- amorphous phase of TiSi2O6, reaction Ti-O + NH3 → Ti-NH2 + H-O of one molecule with one Ti-O bond, at one 1.79 Å bond picked as typical, with the attacked Ti bonded to 4 O, and the leaving O to 1 Si and 1 Ti at an angle of 129° to the bond: r2SCAN on r2SCAN+rVV10 geometries (remark: not checked against measurements; a learned potential made the glass; other bonds change too; the search is unsure in glasses with a metal) pre-reaction complex (PRC) formation energy from the free gas molecule and the empty glass host -0.87 eV
- amorphous phase of ZrSiO4, reaction Zr-O + NH3 → Zr-NH2 + H-O of one molecule with one Zr-O bond, at one 2.19 Å bond picked as typical, with the attacked Zr bonded to 7 O, and the leaving O to 1 Si and 2 Zr at angles of 102° and 105° to the bond: PBE0-D3(BJ) on r2SCAN+rVV10 geometries (remark: not checked against measurements; a learned potential made the glass; other bonds change too; the search is unsure in glasses with a metal; includes a lasting rearrangement of the glass) pre-reaction complex (PRC) formation energy from the free gas molecule and the empty glass host 0.25 eV
- amorphous phase of La2Hf2O7, reaction La-O + H2O → La-OH + H-O of one molecule with one La-O bond, at one 2.5 Å bond picked for a low product, with the attacked La bonded to 7 O, and the leaving O to 2 Hf and 1 La at angles of 105° and 108° to the bond: r2SCAN on r2SCAN+rVV10 geometries (remark: not checked against measurements; a learned potential made the glass; other bonds change too; the search is unsure in glasses with a metal; the energy may include a settling of the glass) pre-reaction complex (PRC) formation energy from the free gas molecule and the empty glass host -0.04 eV
- a-SiCN:H with 21 at.% H (modeled as Si46N32C26H28), reaction Si-C + H2 → Si-H + H-C of one molecule with one Si-C bond, at one 1.96 Å bond picked as typical, with the attacked Si bonded to 3 N and 1 C, and the leaving C to 4 Si at angles of 111°, 122° and 127° to the bond: PBE0-D3(BJ) on r2SCAN+rVV10 geometries (remark: not checked against measurements; the glass is a bond-switching model; this glass's gap and easiest reactions may be those of defects) pre-reaction complex (PRC) formation energy from the free gas molecule and the empty glass host 0.03 eV
- densified form of amorphous SiO2, reaction Si-O + H2 → Si-H + H-O of one molecule with one Si-O bond, at one 1.65 Å bond picked for a low transition state, with the attacked Si bonded to 4 O, and the leaving O to 2 Si at an angle of 124° to the bond: r2SCAN+rVV10 (remark: not checked against measurements; the glass is a bond-switching model) pre-reaction complex (PRC) formation energy from the free gas molecule and the empty glass host 0.33 eV
- amorphous phase of La2Si2O7, reaction Si-O + H2S → Si-SH + H-O of one molecule with one Si-O bond, at one 1.66 Å bond picked as typical, with the attacked Si bonded to 4 O, and the leaving O to 2 Si at an angle of 118° to the bond: r2SCAN on r2SCAN+rVV10 geometries (remark: not checked against measurements; a learned potential made the glass; other bonds change too; the search is unsure in glasses with a metal) pre-reaction complex (PRC) formation energy from the free gas molecule and the empty glass host 1.81 eV
- amorphous phase of CaMgSi2O6, reaction Si-O + NH3 → Si-NH2 + H-O of one molecule with one Si-O bond, at one 1.65 Å bond picked for a low product, with the attacked Si bonded to 4 O, and the leaving O to 1 Si and 2 Mg at angles of 113° and 125° to the bond: r2SCAN on r2SCAN+rVV10 geometries (remark: not checked against measurements; a learned potential made the glass; other bonds change too; the search is unsure in glasses with a metal) pre-reaction complex (PRC) formation energy from the free gas molecule and the empty glass host 0.13 eV
- amorphous phase of Y2Si2O7, reaction Y-O + NH3 → Y-NH2 + H-O of one molecule with one Y-O bond, at one 2.3 Å bond picked as typical, with the attacked Y bonded to 7 O, and the leaving O to 4 Y at angles of 98°, 105° and 125° to the bond: r2SCAN on r2SCAN+rVV10 geometries (remark: not checked against measurements; a learned potential made the glass; other bonds change too; the search is unsure in glasses with a metal) pre-reaction complex (PRC) formation energy from the free gas molecule and the empty glass host -0.06 eV
- hydrogenated amorphous silicon carbide (SiC:H) with 42% H (modelled as Si40C44H60), reaction Si-Si + CH3OH → Si-OCH3 + H-Si of one molecule with one Si-Si bond, at one 2.47 Å bond picked as typical, with the attacked Si bonded to 3 C and 1 Si, and the leaving Si to 3 C and 1 Si at angles of 94°, 119° and 126° to the bond: rev-vdW-DF2 on r2SCAN+rVV10 geometries (remark: not checked against measurements; the glass is a bond-switching model) pre-reaction complex (PRC) formation energy from the free gas molecule and the empty glass host 2.05 eV
- amorphous phase of GeS2, reaction S-S + H2 → S-H + H-S of one molecule with one S-S bond, at one 2.05 Å bond picked for a low transition state and as typical, with the attacked S bonded to 1 S and 1 Ge, and the leaving S to 1 S and 1 Ge at an angle of 100° to the bond: rev-vdW-DF2 on r2SCAN+rVV10 geometries (remark: not checked against measurements; a learned potential made the glass; includes a lasting rearrangement of the glass) pre-reaction complex (PRC) formation energy from the free gas molecule and the empty glass host 0.12 eV
- PSG with a cation fraction P/(P + Si) of 1/9 (model Si32P4O74), reaction P=O + HCl → P(Cl)-OH of one molecule with one P=O bond, at one 1.45 Å bond picked for a low transition state and for a low product, with the attacked P bonded to 4 O, and the double bond's O to 1 P: PBE0-D3(BJ) on r2SCAN+rVV10 geometries (remark: not checked against measurements; the glass is a bond-switching model) pre-reaction complex (PRC) formation energy from the free gas molecule and the empty glass host 0.92 eV
- amorphous phase of WO3, reaction W-O + H2 → W-H + H-O of one molecule with one W-O bond, at one 1.7 Å bond picked for a low product, with the attacked W bonded to 4 O, and the leaving O to 1 W: rev-vdW-DF2 on r2SCAN+rVV10 geometries (remark: not checked against measurements; a learned potential made the glass; its cells are open ones, with large voids; the search is unsure in glasses with a metal) pre-reaction complex (PRC) formation energy from the free gas molecule and the empty glass host -0.05 eV